DFT results

Σ9(114) CSL boundary in copper in its second atomic arrangement
functional: PET-MAD (a learned potential)
grain boundary energy: 0.741 J m-2
excess volume: 0.281 Å

a Σ11(332) grain boundary in Mo
functional: r²SCAN
grain boundary energy: 1.938 J m-2
excess volume: 0.236 Å